r2SCAN+rVV10 run on clean w-ZnO(10-10), reaction MeOH → OMe* + H* (dissociative adsorption), cell cross-section 1.34 nm² parallel to the surface finished: H–O distance for the bond formed in the reaction, in the product = 0.97 Å, O–Zn distance for the bond formed in the reaction, in the product = 1.86 Å
DFT-HSE06 run on cubic Y2O3 (Ia-3), point defect Ti_Y, 6-coordinate Y site, mean Y–O bond length 2.28 Å, spin-only moments 0 μB (charge +1) and 1 μB (charge 0) (remark: the host also self-traps holes; such values missed their lab check) finished: emission linewidth at 0 K for hole capture by the 0 charge state = 0.63 eV
HSE06 + one-dimensional multiphonon theory run on wurtzite GaN (P63mc), As on N's site next to a vacancy of N, net spin 0 μB at charge +1 and 1 μB at charge 0, in a metastable form at charge +1 (remark: such values missed their lab check badly, and real capture can be far faster) finished: electron capture cross section by direct multiphonon emission at 300 K for the defect in charge state +1 = 1.8e-14 cm², electron capture cross section by direct multiphonon emission at 150 K for the defect in charge state +1 = 4e-14 cm², electron capture cross section by direct multiphonon emission at 450 K for the defect in charge state +1 = 1e-14 cm², electron capture coefficient Cn at 300 K by direct multiphonon capture, initial charge state +1 = 4.6e-07 cm³/s, Eσ for electron capture near 300 K, initial charge state q = +1 = -0.03 eV
DD-PBE0 on HSE06 geometries run on 4H-SiC (P63mc), Ru on Si's site, 4H polytype, charge +1, spin 1/2, on the hexagonal site of Si, about C1 symmetry, nucleus: Si with 4 C at 1.87 to 1.91 Å, 3.11 Å from the atom with the most spin (remark: sensitive to the k-mesh) finished: atomic spin population (Voronoi partitioning) = 0.012 electrons
DFT (LDA) run on anatase TiO2 with 1 Ti replaced by C in a supercell of 16 formula units, stress-free, space group P1, the ideal anatase cell's axes a ≤ b (remark: not checked against measurements) finished: lattice parameter along the a axis = 3.735 Å, b lattice parameter = 3.761 Å, c-axis length = 9.423 Å, formula unit volume Vfu = 33.09 Å^3, largest deviation of α, β or γ from 90° = 0.7 deg
DFT (LDA) run on parallel bilayer of GaSe-type AlSe on GaSe in AbbA AbbA stacking, atomic planes listed from the bottom, A/B/C for anions, layers strained to share one in-plane unit cell (remark: not checked against measurements) finished: relative stacking energy (AbbA BccB set to zero) = 53.15 meV per unit cell, interlayer distance between facing atomic planes = 3.834 Å, electrostatic potential step Δφ across the slab (vacuum above minus below) = 15.8 mV
r2SCAN-D4//ωB97X-D3(BJ) run on reactant-side complex (gas-phase silylation, CuI + SiHCl3 → Cu(SiCl3) + HI), multiplicity = 1 (remark: not checked against measurements) finished: enthalpy change from the free reactants at 298 K = -88.7 kJ mol⁻¹
r2SCAN+rVV10 run on otherwise H-terminated Ge(110), reaction GeH3SiH3(g) → GeH2SiH3* + H* (dissociative adsorption) at two bonded surface atoms (bare Ge and bare Ge), cell cross-section 1.36 nm² parallel to the surface (remark: this method missed its lab check on barriers) finished: transition-state energy relative to the adsorbed state = 0.68 eV, transition state energy with respect to the isolated reactants = 0.23 eV, reverse activation barrier Ea(rev) = 2.07 eV, Ea,overall (largest energy increase from any state to a later one) = 0.68 eV
PBEsol on HSE06 geometries run on zinc-blende InP (F-43m), Sn on In's site next to a vacancy of P, charge +1, spin 1/2, about Cs symmetry, nucleus: In with 4 P at 2.55 to 2.57 Å, 7.27 Å from the atom with the most spin, mean of 2 alike (remark: this charge is never the stable one; the isotropic part lacks core polarization) finished: isotropic hyperfine coupling constant a_iso for ¹¹⁵In = 95.1 MHz, b(¹¹⁵In) (A∥ = a + 2b) = 4.38 MHz
harmonic transition-state theory on RPBE//rev-vdW-DF2 run on reaction Ru(cymene)(tmm)* → Ru(tmm)* + cymene* on Ru(0001) precovered with 3.8 NH per nm², 1.59 nm² cell, cymene: p-cymene, tmm: trimethylenemethane (remark: the path may rise further; only an estimate, as no saddle converged; may be too fast, as any rise to the separated fragments isn't counted; the reactant is unbound in this method, so this means little) finished: lg(k_fwd/s⁻¹) at 200 °C = 5.2, lg(k_fwd/s⁻¹) at 300 °C = 6.7, lg(k_fwd/s⁻¹) at 400 °C = 7.8
LAK on r2SCAN geometries run on amorphous InGaZnO_x (In/Ga/Zn molar ratio 3/2/1), O atom (bonded to 2 In and 2 Ga; 2.68 Å from the defect) at an O vacancy holding two H (charge +2; as one H on metal and a hydroxyl; the missing O was bonded to 2 In and 2 Ga; nearest metals Ga at 1.7 Å, In at 2.3 Å, In at 2.4 Å, Ga at 2.6 Å and In at 3.5 Å) (remark: such values missed their lab check; a learned potential made the glass) finished: C_Q(¹⁷O) = 3.43 MHz
optB86b-vdW on r2SCAN geometries run on Ni3Si (Pm-3m), point defect Ge_Si, rich limits from the elemental reference phases or the onset of spontaneous vacancy formation, neglecting secondary compound phases (remark: not checked against measurements) finished: Ge impurity formation energy in the Ni-rich limit, referenced to bulk Ge = -1.14 eV, Ge impurity formation energy in the Si-rich limit, referenced to bulk Ge = 0.66 eV